First-principles data

Crystal	Space group	observed	Method	Formation energy from the elements [eV per atom]
TaIrSn	F-43m	-	r2SCAN	-0.62
ZnYAsS	R3m, #160	-	HSE06+D3	-1.34
CeLaO2	P-6m2, #187	-	r2SCAN	-2.97
ZrMnO4	P2/c, #13	-	r2SCAN	-2.83
Ir2Pb3Te3	R-3, #148	-	r²SCAN+rVV10	-0.29
Al10MgO16	R3m, #160	-	r2SCAN	-3.27
GaHg2LiSe4	Pna21, #33	-	r2SCAN	-0.65
PtNiV	Imm2, #44	-	r2SCAN	-0.45
ordered Ba0.2Ca0.8O	R-3m, #166	-	r2SCAN	-3.06
SrHf2O5	Amm2	-	r2SCAN	-3.61
Pt4La3	Immm, #71	-	r2SCAN	-1.22
TbTlS2	R-3m, #166	-	r²SCAN+rVV10	-1.73
Hg2Co2O7	Fd-3m	-	r2SCAN	-0.63
Al2Ru	Fddd, #70	-	r2SCAN	-0.77
Tl3In5O16H16F8	P-1, #2	-	HSE06+D3	-1.45
Ga3Cd4Cu2LiSe10	C2, #5	-	r2SCAN	-0.70
TcMg16Sb7N24	Pm, #6	-	r²SCANh	-0.53
Ta2TeO8	P21/c, #14	-	r2SCAN	-2.30
monoclinic Pt3Si	-	Pt3Si (phase not stated): formation enthalpy = -0.546 eV/atom (298 K)	PBEsol	-0.55
HgPbK2S4	I-42m, #121	-	r²SCAN+rVV10	-0.75
Ga2HgO4	Fd-3m, #227	-	HSEsol	-1.53
Bi2Te	P-3m1, #164	-	r²SCAN+rVV10	-0.15
Sc3Hf2TiC4	C2/m	-	r2SCAN	-0.82
ZrSe2	P63mc	-	optB86b-vdW	-1.36
LiMgBN2	I-4m2	-	r²SCAN+rVV10	-1.09
Cu11ZnGa4	Cmm2	-	r2SCAN	-0.10
4H-SiC	P63mc	formation enthalpy = -66.6 kJ/mol (4H)	r2SCAN	-0.29
Co5Fe3V3Ta5Li3Si8	R3m, #160	-	r2SCAN	-0.43
MnCa3N3	R-3, #148	-	r2SCAN	-1.01
Sr3Ca4Zn8OsC16O48	R-3, #148	-	r2SCAN	-1.88
Li2Cu2SiTe4	Pnma	-	r2SCAN	-0.45
Pd3Cl8	R-3m	-	r2SCAN	-0.57